Calculated properties

freestanding (111)-oriented Hf₀.₅Zr₀.₅O₂ thin film 5 cation layers thick, cut from the ferroelectric orthorhombic Pca2_1 phase, polar axis c, Hf and Zr in alternate planes, with 1 × (O²⁻ added on the positive face and O²⁻ taken off on the negative face) per 45 Å² cell / PBEsol on r2SCAN+rVV10 geometries (remark: not checked against measurements; includes the effect of the field from its faces' net charge; it may have no barrier to the lower form; only metastable) / surface excess energy per unit area relative to the parent crystal, averaged over both sides 1.556 J/m2 / relative energy ΔE referenced to monoclinic P21/c bulk 496.0 meV per cation / ΔE per added surface charge pair vs. the bare slab (ΔE < 0 is favorable) 1.165 eV